Simulation summary

compound	symmetry	theory	result
cubic Na2Mg2P3O9N	P2_13	r²SCAN	average QTAIM atomic volume of Na 9.3 Å3; average QTAIM atomic volume of Mg 4.6 Å3; average QTAIM atomic volume of P 2.9 Å3; average QTAIM atomic volume of O 16.3 Å3; average QTAIM atomic volume of N 13.9 Å3
tetragonal Sr2Cu3InGe4	P-4m2	r²SCAN	average QTAIM atomic volume of Sr 18.3 Å3; average QTAIM atomic volume of Cu 16.4 Å3; average QTAIM atomic volume of In 21.2 Å3; average QTAIM atomic volume of Ge 22.6 Å3
monoclinic VAuGa	P2_1/m	r²SCAN	average QTAIM atomic volume of V 11.6 Å3; average QTAIM atomic volume of Au 21.2 Å3; average QTAIM atomic volume of Ga 14.2 Å3
SrPd4Ag	F-43m	r²SCAN	average QTAIM atomic volume of Sr 16.4 Å3; average QTAIM atomic volume of Pd 18.6 Å3; average QTAIM atomic volume of Ag 19.9 Å3
tetragonal Ag15InSn4	P4/mmm	r²SCAN	average QTAIM atomic volume of Ag 18.3 Å3; average QTAIM atomic volume of In 18.5 Å3; average QTAIM atomic volume of Sn 20.7 Å3
CsZnIn2Cl5	I4/mcm	r²SCAN+rVV10	average QTAIM atomic volume of Cs 34.6 Å3; average QTAIM atomic volume of Zn 12.3 Å3; average QTAIM atomic volume of In 28.8 Å3; average QTAIM atomic volume of Cl 30.6 Å3
tetragonal MnRhO4	I4_1md	r²SCAN+U	average QTAIM atomic volume of Mn 6.7 Å3; average QTAIM atomic volume of Rh 10.5 Å3; average QTAIM atomic volume of O 10.5 Å3
Tl4Y3PuSe8	R-3m	r²SCAN+rVV10	average QTAIM atomic volume of Tl 30.6 Å3; average QTAIM atomic volume of Y 15.4 Å3; average QTAIM atomic volume of Pu 21.4 Å3; average QTAIM atomic volume of Se 34.0 Å3
Na2ZrSiO5	P21/c	r²SCAN	average QTAIM atomic volume of Na 8.7 Å3; average QTAIM atomic volume of Zr 10.1 Å3; average QTAIM atomic volume of Si 2.8 Å3; average QTAIM atomic volume of O 16.5 Å3
triclinic TlPuSn2Cl8	P-1	r²SCAN+U	average QTAIM atomic volume of Tl 33.5 Å3; average QTAIM atomic volume of Pu 20.9 Å3; average QTAIM atomic volume of Sn 26.1 Å3; average QTAIM atomic volume of Cl 33.9 Å3
KPb2LaBr8	P2/m	r²SCAN+rVV10	average QTAIM atomic volume of K 21.3 Å3; average QTAIM atomic volume of Pb 25.9 Å3; average QTAIM atomic volume of La 21.9 Å3; average QTAIM atomic volume of Br 42.6 Å3
monoclinic C6I2F4	P2_1/c	r²SCAN+rVV10	average QTAIM atomic volume of C 9.0 Å3; average QTAIM atomic volume of I 41.7 Å3; average QTAIM atomic volume of F 15.1 Å3
tetragonal Ba5Ag2Sn	I4/mcm	r²SCAN	average QTAIM atomic volume of Ba 36.1 Å3; average QTAIM atomic volume of Ag 41.7 Å3; average QTAIM atomic volume of Sn 63.1 Å3
hexagonal Ru3Rh	P6_3/mmc	r²SCAN	average QTAIM atomic volume of Ru 13.5 Å3; average QTAIM atomic volume of Rh 13.7 Å3
Sc5ZrIr4	P4/mmm	r²SCAN	average QTAIM atomic volume of Sc 10.3 Å3; average QTAIM atomic volume of Zr 29.3 Å3; average QTAIM atomic volume of Ir 24.8 Å3
hexagonal CaMgRh	P-62m	r²SCAN	average QTAIM atomic volume of Ca 14.1 Å3; average QTAIM atomic volume of Mg 8.1 Å3; average QTAIM atomic volume of Rh 40.5 Å3
monoclinic LiTl2CeBr6	P2_1/c	r²SCAN+U	average QTAIM atomic volume of Li 4.1 Å3; average QTAIM atomic volume of Tl 32.9 Å3; average QTAIM atomic volume of Ce 20.8 Å3; average QTAIM atomic volume of Br 39.7 Å3
CrRh2Al8	Immm	r²SCAN	average QTAIM atomic volume of Cr 17.7 Å3; average QTAIM atomic volume of Rh 32.5 Å3; average QTAIM atomic volume of Al 9.9 Å3
monoclinic CoRuS4	P2_1/c	r²SCAN	average QTAIM atomic volume of Co 9.9 Å3; average QTAIM atomic volume of Ru 13.7 Å3; average QTAIM atomic volume of S 16.5 Å3
monoclinic CsCuCrTe2Se	P2_1/m	r²SCAN+rVV10	average QTAIM atomic volume of Cs 37.3 Å3; average QTAIM atomic volume of Cu 14.1 Å3; average QTAIM atomic volume of Cr 11.6 Å3; average QTAIM atomic volume of Te 37.4 Å3; average QTAIM atomic volume of Se 32.2 Å3
monoclinic Sc3Ir7Si4	C2/m	r²SCAN	average QTAIM atomic volume of Sc 10.1 Å3; average QTAIM atomic volume of Ir 20.6 Å3; average QTAIM atomic volume of Si 9.7 Å3
Mn3Rh4Ge	I4/mmm	r²SCAN	average QTAIM atomic volume of Mn 10.2 Å3; average QTAIM atomic volume of Rh 16.8 Å3; average QTAIM atomic volume of Ge 12.7 Å3
monoclinic C13H10N2O4	P2_1	r²SCAN+rVV10	average QTAIM atomic volume of C 10.2 Å3; average QTAIM atomic volume of H 5.8 Å3; average QTAIM atomic volume of O 15.9 Å3; average QTAIM atomic volume of N 10.2 Å3
orthorhombic CoPd5Cu6	Immm	r²SCAN	average QTAIM atomic volume of Co 11.6 Å3; average QTAIM atomic volume of Pd 15.6 Å3; average QTAIM atomic volume of Cu 11.0 Å3